Computed values

Q: What does r2SCAN + a Boltzmann size-effect model give for Ta2N (P-3m1) ((10-11) top surface, current along [-12-10], single crystal with fully diffuse surfaces) (remark: not checked against measurements; its bulk resistivity comes from a calculation that missed its lab check)?
A: The resistivity of a 5 nm wide square wire at 295 K is 46.7 μΩ cm, the resistivity of a 10 nm wide square wire at 295 K is 34.1 μΩ cm and the resistivity of a 20 nm wide square wire at 295 K is 27.9 μΩ cm.

Q: What does r2SCAN + spin-orbit coupling + a Boltzmann size-effect model give for OsSi (Pm-3m) (averaged over orientations, single crystal with fully diffuse surfaces) (remark: not checked against measurements; its bulk resistivity comes from a calculation that missed its lab check)?
A: The resistivity of a 5 nm wide square wire at 295 K is 49.6 μΩ cm, the resistivity of a 10 nm wide square wire at 295 K is 28.7 μΩ cm, the resistivity of a 20 nm wide square wire at 295 K is 17.9 μΩ cm and the resistivity of a 50 nm wide square wire at 295 K is 11.1 μΩ cm.

Q: What does RPBE + a Boltzmann size-effect model give for B2 RuAl (averaged over orientations, single crystal with fully diffuse surfaces) (remark: not checked against measurements; its bulk resistivity comes from a calculation that missed its lab check)?
A: The resistivity of a 5 nm wide square wire at 295 K is 18.9 μΩ cm, the resistivity of a 10 nm wide square wire at 295 K is 12.9 μΩ cm, the resistivity of a 20 nm wide square wire at 295 K is 9.94 μΩ cm and the resistivity of a 50 nm wide square wire at 295 K is 8.25 μΩ cm.

Task: estimate the r2SCAN + a Boltzmann size-effect model result for SrAu5 (P6/mmm, #191) ((10-10) top surface, current along [0001], single crystal with fully diffuse surfaces) (remark: not checked against measurements; its bulk resistivity comes from a calculation that missed its lab check).
Answer: resistivity of a 5 nm wide square wire at 295 K 21.4 μΩ cm, resistivity of a 10 nm wide square wire at 295 K 14.5 μΩ cm and resistivity of a 20 nm wide square wire at 295 K 11.3 μΩ cm

Q: What does r2SCAN + a Boltzmann size-effect model give for CrB-type NbB (Cmcm) ((111) top surface, current along [10-1], single crystal with fully diffuse surfaces) (remark: not checked against measurements; its bulk resistivity comes from a calculation that missed its lab check)?
A: The resistivity of a 5 nm wide square wire at 295 K is 40.9 μΩ cm, the resistivity of a 10 nm wide square wire at 295 K is 25.8 μΩ cm and the resistivity of a 20 nm wide square wire at 295 K is 18.0 μΩ cm.

Q: What does r2SCAN + a Boltzmann size-effect model give for Mo2CoB2 (Immm, #71) ((100) top surface, current along [010], single crystal with fully diffuse surfaces) (remark: not checked against measurements; its bulk resistivity comes from a calculation that missed its lab check)?
A: The resistivity of a 5 nm wide square wire at 295 K is 29.8 μΩ cm, the resistivity of a 10 nm wide square wire at 295 K is 22.6 μΩ cm and the resistivity of a 20 nm wide square wire at 295 K is 19.0 μΩ cm.

Task: estimate the RPBE + a Boltzmann size-effect model result for V2B3 (Cmcm, #63) (averaged over orientations, single crystal with fully diffuse surfaces) (remark: not checked against measurements; its bulk resistivity comes from a calculation that missed its lab check).
Answer: resistivity of a 5 nm wide square wire at 295 K 35.4 μΩ cm, resistivity of a 10 nm wide square wire at 295 K 24.4 μΩ cm, resistivity of a 20 nm wide square wire at 295 K 18.8 μΩ cm and resistivity of a 50 nm wide square wire at 295 K 15.7 μΩ cm

Q: What does r2SCAN + a Boltzmann size-effect model give for Pb (Fm-3m) (averaged over orientations, single crystal with fully diffuse surfaces) (remark: not checked against measurements; the phonons aren't converged; the lattice has imaginary phonons at 295 K in one or more functionals)?
A: The resistivity of a 5 nm wide square wire at 295 K is 34.0 μΩ cm, the resistivity of a 10 nm wide square wire at 295 K is 25.7 μΩ cm, the resistivity of a 20 nm wide square wire at 295 K is 21.6 μΩ cm and the resistivity of a 50 nm wide square wire at 295 K is 19.3 μΩ cm.

Task: estimate the PBEsol + a Boltzmann size-effect model result for B19 MoRh ((111) top surface, current along [1-10], single crystal with fully diffuse surfaces) (remark: not checked against measurements; its bulk resistivity comes from a calculation that missed its lab check; the lattice has imaginary phonons at 295 K in one or more functionals).
Answer: resistivity of a 5 nm wide square wire at 295 K 23.8 μΩ cm, resistivity of a 10 nm wide square wire at 295 K 17.3 μΩ cm and resistivity of a 20 nm wide square wire at 295 K 14.0 μΩ cm

Task: estimate the r2SCAN + a Boltzmann size-effect model result for Ru2Al3 (I4/mmm, #139) ((111) top surface, current along [1-10], single crystal with fully diffuse surfaces) (remark: not checked against measurements; its bulk resistivity comes from a calculation that missed its lab check).
Answer: resistivity of a 5 nm wide square wire at 295 K 35.7 μΩ cm, resistivity of a 10 nm wide square wire at 295 K 21.1 μΩ cm and resistivity of a 20 nm wide square wire at 295 K 13.6 μΩ cm

Q: What does r2SCAN + a Boltzmann size-effect model give for Li2AuGa (F-43m, #216) ((110) top surface, current in that plane and perpendicular to [1-10], single crystal with fully diffuse surfaces) (remark: not checked against measurements; its bulk resistivity comes from a calculation that missed its lab check)?
A: The resistivity of a 5 nm wide square wire at 295 K is 27.1 μΩ cm, the resistivity of a 10 nm wide square wire at 295 K is 17.7 μΩ cm and the resistivity of a 20 nm wide square wire at 295 K is 12.9 μΩ cm.

Task: estimate the r2SCAN + a Boltzmann size-effect model result for C49 TiSi2 (Cmcm, #63) ((010) top surface, current in that plane and perpendicular to [100], single crystal with fully diffuse surfaces) (remark: not checked against measurements; its bulk resistivity comes from a calculation that missed its lab check).
Answer: resistivity of a 5 nm wide square wire at 295 K 42.3 μΩ cm, resistivity of a 10 nm wide square wire at 295 K 27.5 μΩ cm and resistivity of a 20 nm wide square wire at 295 K 20.0 μΩ cm

Task: estimate the r2SCAN + a Boltzmann size-effect model result for CrB-type ZrAl (Cmcm) ((111) top surface, current along [10-1], single crystal with fully diffuse surfaces) (remark: not checked against measurements; its bulk resistivity comes from a calculation that missed its lab check).
Answer: resistivity of a 5 nm wide square wire at 295 K 68.1 μΩ cm, resistivity of a 10 nm wide square wire at 295 K 49.5 μΩ cm and resistivity of a 20 nm wide square wire at 295 K 40.5 μΩ cm

Q: What does r2SCAN + a Boltzmann size-effect model give for Mg (I4/mmm, #139) ((101) top surface, current in that plane and perpendicular to [11-1], single crystal with fully diffuse surfaces) (remark: not checked against measurements; in this method it relaxed into a higher symmetry; the lattice has imaginary phonons at 295 K in one or more functionals)?
A: The resistivity of a 5 nm wide square wire at 295 K is 19.0 μΩ cm, the resistivity of a 10 nm wide square wire at 295 K is 11.2 μΩ cm and the resistivity of a 20 nm wide square wire at 295 K is 7.18 μΩ cm.

Q: What does r2SCAN + a Boltzmann size-effect model give for B2 ScCu (Pm-3m, #221) ((111) top surface, current along [10-1], single crystal with fully diffuse surfaces) (remark: not checked against measurements; its bulk resistivity comes from a calculation that missed its lab check)?
A: The resistivity of a 5 nm wide square wire at 295 K is 41.4 μΩ cm, the resistivity of a 10 nm wide square wire at 295 K is 31.6 μΩ cm and the resistivity of a 20 nm wide square wire at 295 K is 26.9 μΩ cm.

Task: estimate the r2SCAN + a Boltzmann size-effect model result for alpha-MoSi2 ((001) top surface, current along [100], single crystal with fully diffuse surfaces) (remark: not checked against measurements; its bulk resistivity comes from a calculation that missed its lab check).
Answer: resistivity of a 5 nm wide square wire at 295 K 105 μΩ cm, resistivity of a 10 nm wide square wire at 295 K 64.3 μΩ cm and resistivity of a 20 nm wide square wire at 295 K 42.1 μΩ cm